Compound & Space group & System & Method & Theoretical band gap [eV] & lab value \\
\hline
monoclinic Ta2NbSe6H3 & Cm, #8 & - & rev-vdW-DF2 & 1.5 & - \\
CsCl-type potassium hydride & - & - & hybrid DFT (HSE06) & 3.2 & - \\
Cd3TiRh4 & P4/mmm & - & AM05 & 0.0 & - \\
rhombohedral Zn2HfSnO6 & R3, #146 & - & hybrid DFT (HSE06) & 4.3 & - \\
tetragonal HfTaSi2 & P4/mmm, #123 & - & SCAN & 0.0 & - \\
Ca2Si & Fm-3m & +4.5% uniaxial strain along [001], other dimensions held & hybrid DFT (HSE06) & 0.9 & unstrained Ca2Si (Pnma): band gap = 0.9 eV (298 K, from conductivity slope or optical absorption edge, not stated which) \\
2H-aluminium phosphide & - & - & DD-RSH-CAM & 2.7 & AlP (zincblende, F-43m): band gap = 2.43 eV (300 K, indirect) \\
monoclinic LiSnBr3 & P21/m, #11 & shear strain of +1.12% between the [100] and [010] directions & DFT (r2SCAN) & 2.8 & - \\
monoclinic ordered SiS0.5Se1.5 & C2, #5 & - & hybrid DFT (HSE06) & 3.5 & - \\
wurtzite Si0.5Ge0.5 & - & external pressure of 4 GPa & rSCAN & 0.6 & Si0.5Ge0.5 (alloy, amorphous): optical gap = 1.45 eV (film, hydrogenated a-Si,Ge:H, about 50 at.% Ge, glow discharge, Tauc plot) \\
tetragonal Zn2SnSe4 & I-4, #82 & external pressure of 1.5 GPa & DD-RSH-CAM & 2.1 & - \\
ZnCd3Te4 & I-42m & - & hybrid DFT (HSE06) & 1.6 & - \\
monoclinic Ba2CaAl2As4 & C2/m, #12 & - & sX-LDA & 0.6 & - \\
rhombohedral BeHg2ZnTe4 & R3m, #160 & - & hybrid DFT (HSE06) & 0.8 & - \\
tetragonal KTlS2 & I4/mcm, #140 & - & r²SCAN+D3(BJ) & 1.8 & - \\
tetragonal Pb2MgCrO6 & I4/m, #87 & - & OFR2 & 0.0 & - \\